Calculated properties

- sodium strontium oxide (Na2SrO2) (P-3m1), (11-20) slab, 7.5 Å thick film: r2SCAN surface energy σ 0.92 J/m²